First-principles data

r2SCAN+rVV10 run on monoclinic Cs2PuO2Br4 (C2/m, monoclinic) finished: effective density of states at the valence band edge at room temperature = 4.1e+19 cm^-3, energy separation to the next valence band of the same spin = 0.32 eV, energy distance to the opposite-spin VBM = 0.23 eV
r2SCAN meta-GGA run on orthorhombic CuTa2O6 (Pmmm) finished: effective density of states at the valence band edge at room temperature = 1e+20 cm^-3, energy separation to the next valence band of the same spin = 0.00 eV, energy distance to the opposite-spin VBM = 0.21 eV
r2SCAN meta-GGA run on monoclinic Na3Np2TaN6 (C2/m, monoclinic) finished: effective density of states at the valence band edge at room temperature = 2.5e+20 cm^-3, energy separation to the next valence band of the same spin = 0.07 eV, energy distance to the opposite-spin VBM = 1.19 eV
r2SCAN meta-GGA run on PuOF2 (C2/c) finished: effective density of states at the valence band edge at room temperature = 9.7e+19 cm^-3, energy separation to the next valence band of the same spin = 0.15 eV, energy distance to the opposite-spin VBM = 1.54 eV
r2SCAN+rVV10 run on orthorhombic CsZnPuSe3 (Cmcm, orthorhombic) finished: effective density of states at the valence band edge at room temperature = 4.6e+19 cm^-3, energy separation to the next valence band of the same spin = 0.10 eV, energy distance to the opposite-spin VBM = 1.29 eV
r2SCAN+U run on monoclinic KVO2Cl (P21/m, monoclinic) finished: effective density of states at the valence band edge at room temperature = 8.4e+20 cm^-3, energy separation to the next valence band of the same spin = 0.00 eV, energy distance to the opposite-spin VBM = 1.96 eV
r2SCAN+U+rVV10 run on CsKVCl6 (Cm) finished: effective density of states at the valence band edge at room temperature = 7.1e+19 cm^-3, energy separation to the next valence band of the same spin = 0.45 eV, energy distance to the opposite-spin VBM = 0.48 eV
r2SCAN+U run on YBiNi2O6 (R3) finished: effective density of states at the valence band edge at room temperature = 8.3e+20 cm^-3, energy separation to the next valence band of the same spin = 0.10 eV, energy distance to the opposite-spin VBM = 0.06 eV
r2SCAN+U run on CrNbO4 (I-4m2) finished: effective density of states at the valence band edge at room temperature = 8.4e+19 cm^-3, energy separation to the next valence band of the same spin = 0.39 eV, energy distance to the opposite-spin VBM = 1.51 eV
r2SCAN meta-GGA run on cubic Ra2GdPaO6 (Fm-3m, cubic) finished: effective density of states at the valence band edge at room temperature = 2.9e+20 cm^-3, energy separation to the next valence band of the same spin = 0.00 eV, energy distance to the opposite-spin VBM = 0.33 eV
r2SCAN+U+rVV10 run on triclinic KLi2TiCl6 (P-1, triclinic) finished: effective density of states at the valence band edge at room temperature = 3.6e+20 cm^-3, energy separation to the next valence band of the same spin = 1.71 eV, energy distance to the opposite-spin VBM = 1.78 eV
r2SCAN+U run on tetragonal CsRb2CrO4 (I-42m, tetragonal) finished: effective density of states at the valence band edge at room temperature = 7.5e+20 cm^-3, energy separation to the next valence band of the same spin = 2.19 eV, energy distance to the opposite-spin VBM = 2.36 eV
r2SCAN+U run on Ni15O16 (R-3m) finished: effective density of states at the valence band edge at room temperature = 6.1e+19 cm^-3, energy separation to the next valence band of the same spin = 0.00 eV, energy distance to the opposite-spin VBM = 0.73 eV
r2SCAN+rVV10 run on monoclinic Cs3Ac2NpTe6 (C2/m, monoclinic) finished: effective density of states at the valence band edge at room temperature = 2.6e+19 cm^-3, energy separation to the next valence band of the same spin = 0.16 eV, energy distance to the opposite-spin VBM = 0.70 eV
r2SCAN meta-GGA run on Rb3OsO4(OH)2 (P21/m) finished: effective density of states at the valence band edge at room temperature = 6.1e+20 cm^-3, energy separation to the next valence band of the same spin = 0.00 eV, energy distance to the opposite-spin VBM = 1.38 eV
r2SCAN+rVV10 run on Rb2BaUSe4 (P2/m) finished: effective density of states at the valence band edge at room temperature = 1e+20 cm^-3, energy separation to the next valence band of the same spin = 0.29 eV, energy distance to the opposite-spin VBM = 0.94 eV
r2SCAN+U run on CdCr2PaO8 (I-4m2) finished: effective density of states at the valence band edge at room temperature = 4.6e+20 cm^-3, energy separation to the next valence band of the same spin = 0.49 eV, energy distance to the opposite-spin VBM = 2.23 eV
r2SCAN meta-GGA run on monoclinic MgTaF6 (C2/m, monoclinic) finished: effective density of states at the valence band edge at room temperature = 1.2e+21 cm^-3
r2SCAN+U run on rhombohedral ZnCrF6 (R-3, rhombohedral) finished: effective density of states at the valence band edge at room temperature = 9.1e+20 cm^-3, energy separation to the next valence band of the same spin = 0.00 eV, energy distance to the opposite-spin VBM = 1.01 eV
r2SCAN+rVV10 run on Tl4USe4 (C2/m) finished: effective density of states at the valence band edge at room temperature = 3.3e+20 cm^-3, energy separation to the next valence band of the same spin = 0.24 eV, energy distance to the opposite-spin VBM = 0.62 eV
r2SCAN meta-GGA run on rhombohedral Ba2AmSbO6 (R-3, rhombohedral) finished: effective density of states at the valence band edge at room temperature = 2.7e+20 cm^-3, energy separation to the next valence band of the same spin = 0.00 eV, energy distance to the opposite-spin VBM = 2.50 eV
r2SCAN meta-GGA run on trigonal K3Li2RuF9 (P-3m1, trigonal) finished: effective density of states at the valence band edge at room temperature = 1.4e+21 cm^-3, energy separation to the next valence band of the same spin = 1.46 eV, energy distance to the opposite-spin VBM = 0.74 eV
r2SCAN+U+rVV10 run on Cs2CoBr2F2 (C2/m) finished: effective density of states at the valence band edge at room temperature = 6.3e+20 cm^-3, energy separation to the next valence band of the same spin = 0.43 eV, energy distance to the opposite-spin VBM = 0.21 eV
r2SCAN meta-GGA run on K2Na2Eu4Nb2O13 (C2/c) finished: effective density of states at the valence band edge at room temperature = 7.9e+20 cm^-3, energy separation to the next valence band of the same spin = 0.00 eV, energy distance to the opposite-spin VBM = 0.87 eV
r2SCAN+U run on orthorhombic LaMn2CmO6 (Pmc21, orthorhombic) finished: effective density of states at the valence band edge at room temperature = 1.1e+20 cm^-3, energy separation to the next valence band of the same spin = 0.55 eV, energy distance to the opposite-spin VBM = 1.08 eV
r2SCAN+rVV10 run on monoclinic KGdSiTe4 (P21, monoclinic) finished: effective density of states at the valence band edge at room temperature = 6.5e+19 cm^-3, energy separation to the next valence band of the same spin = 0.01 eV, energy distance to the opposite-spin VBM = 0.02 eV
r2SCAN+rVV10 run on triclinic C16H28Cl6MnN4 (P-1, triclinic) finished: effective density of states at the valence band edge at room temperature = 5.4e+20 cm^-3, energy separation to the next valence band of the same spin = 0.22 eV, energy distance to the opposite-spin VBM = 1.47 eV
r2SCAN meta-GGA run on tetragonal LaCeSe2F2 (P4mm, tetragonal) finished: effective density of states at the valence band edge at room temperature = 2.6e+20 cm^-3, energy separation to the next valence band of the same spin = 0.96 eV, energy distance to the opposite-spin VBM = 0.94 eV
r2SCAN meta-GGA run on Ce2O2Te (I4/mmm) finished: effective density of states at the valence band edge at room temperature = 1.2e+20 cm^-3, energy separation to the next valence band of the same spin = 0.22 eV, energy distance to the opposite-spin VBM = 1.51 eV
r2SCAN+U run on trigonal NaMnVCl6 (P-31c, trigonal) finished: effective density of states at the valence band edge at room temperature = 2.1e+20 cm^-3, energy separation to the next valence band of the same spin = 0.00 eV, energy distance to the opposite-spin VBM = 1.10 eV
r2SCAN meta-GGA run on CuHfF6 (Fm-3m) finished: effective density of states at the valence band edge at room temperature = 3.8e+20 cm^-3, energy separation to the next valence band of the same spin = 0.85 eV, energy distance to the opposite-spin VBM = 0.76 eV
r2SCAN meta-GGA run on monoclinic Gd2Zr2O7 (P21/c, monoclinic) finished: effective density of states at the valence band edge at room temperature = 8.4e+20 cm^-3, energy separation to the next valence band of the same spin = 0.00 eV, energy distance to the opposite-spin VBM = 0.02 eV